DFT results

DFT (r2SCAN) gives the SiO2/4H-SiC(1-100) interface with one nearby Si atom replaced by C (0.3 Å into the amorphous SiO2 from interface 1, at a site bonded to 1 C + 3 O) (remark: one site in one model; involves a charge that breaks a bond of the interface's own; the same calculation in HSE06 missed its lab check) an effective correlation energy U (charge 0) of 4.03 eV.
hybrid DFT (HSE06) predicts that Si on Hf's site near the interface of monoclinic HfO2(001) on amorphous SiO2 (5.8 Å into the monoclinic HfO2 from interface 1, at a site bonded to 7 O) (remark: one site in one model; its depth differs with its charge; this method missed its lab check) has an effective correlation energy U (charge 0) of 4.12 eV.
hybrid DFT (HSE06) gives a gallium vacancy near the interface of SiO2 with the two polar faces of Al0.25Ga0.75N (5.8 Å into the Al0.25Ga0.75N from interface 1, the metal face, (0001), of Al0.25Ga0.75N against SiO2, at a site bonded to 4 N) (remark: one site in one model; the defect moves or rebonds away from this site; not converged with the cell's size; an unsure charge correction; a broken-symmetry spin state; this method missed its lab check) an effective correlation energy U (charge +2) of 0.58 eV.
HISS gives interstitial O near the interface of amorphous SiO2 on amorphous InGaZnO4 (model 2) (6.3 Å into the amorphous InGaZnO4 from interface 2, bonded to 1 Ga + 1 In + 1 Zn at charge +2, bonded to 1 Ga + 1 In + 1 Zn at charge -2) (remark: one site in one model; the defect moves or rebonds away from this site; not converged with the cell's size; its depth differs with its charge; the same calculation in HSE06 missed its lab check) an effective correlation energy U (charge -1) of -1.02 eV.
HISS predicts that a single O vacancy near where Al2O3 meets the In-terminated (001) face of InP (0.1 Å into the amorphous Al2O3 from interface 1, the upper cation-terminated (001) face of InP against Al2O3, at a site bonded to 1 Al + 2 In) (remark: one site in one model; includes a wider rearrangement of the stack; a charge may be bound only by the small cell; the same calculation in HSE06 missed its lab check) has an effective correlation energy U (charge -1) of 0.46 eV.
TASK gives an O vacancy near the interface of GeO2 on Ge(111) (3.6 Å into the amorphous GeO2 from interface 1, at a site bonded to 2 Ge) (remark: one site in one model; the same calculation in HSE06 missed its lab check) an effective correlation energy U (charge -1) of -0.57 eV.
HISS predicts that interstitial H near the amorphous Al2O3/β-Ga2O3(-201) interface (0.2 Å into the β-Ga2O3 from interface 1, bonded to 1 O at charge +1, bonded to 3 Al at charge -1) (remark: one site in one model; includes a wider rearrangement of the stack; not converged with the cell's size; the same calculation in HSE06 missed its lab check) has an effective correlation energy U (charge 0) of -3.24 eV.
HISS predicts that interstitial O near SiO2-covered polar faces of GaN (0.1 Å into the GaN from interface 1, the Ga face, (0001), of GaN against SiO2, bonded to 2 Si at charge 0, bonded to 2 Ga at charge -2) (remark: one site in one model; the defect moves or rebonds away from this site; the same calculation in HSE06 missed its lab check) has an effective correlation energy U (charge -1) of 0.06 eV.
DD-PBE0 predicts that interstitial oxygen in amorphous gallium zinc oxide (Ga:Zn = 5:1) (at a site where it rests at charge 0 as a peroxide ion, with O bonded to Ga at 2.00 Å, Zn at 2.32 Å, and O bonded to Ga at 1.89 Å, Ga at 1.93 Å) (remark: a learned potential made the glass; not checked against measurements, and a related check on crystals missed; a single hole may be bound too weakly; one site in one model) has an effective correlation energy U of -0.41 eV.
TASK predicts that O interstitial near the amorphous Al2O3/amorphous SiO2 interface (0.9 Å into the amorphous Al2O3 from interface 2, bonded to 4 Al at charge +2, bonded to 4 Al at charge -2) (remark: one site in one model; the defect moves or rebonds away from this site; not converged with the cell's size; an unsure charge correction; the same calculation in HSE06 missed its lab check) has an effective correlation energy U (charge +1) of 0.30 eV.
HISS predicts that a Ge vacancy near the SiO2/strained Si0.5Ge0.5(001) interface (in-plane lattice parameter of Si) (9.1 Å into the Si0.5Ge0.5 from interface 2, at a site bonded to 2 Ge + 2 Si) (remark: one site in one model; not converged with the cell's size; the same calculation in HSE06 missed its lab check) has an effective correlation energy U (charge 0) of 0.42 eV.
TASK gives near-interface oxygen vacancy in a-La2O3/a-SiO2 (4.6 Å into the amorphous SiO2 from interface 2, at a site bonded to 2 Si) (remark: one site in one model; the same calculation in HSE06 missed its lab check) an effective correlation energy U (charge -1) of -0.29 eV.